| compound | symmetry | theory | calculated least direct gap [eV] |
|---|---|---|---|
| chromium thiochloride (CrSCl) | P3m1, no. 156 | r²SCAN+rVV10 | 1.98 |
| BiRbSe₂ | R3̄m, no. 166 | HSE06 hybrid DFT | 2.11 |
| TaRhO₄ | Imma, no. 74 | HSE06 hybrid DFT | 2.19 |
| PdO₂H₂ | C2, no. 5 | HSE06 hybrid DFT | 3.41 |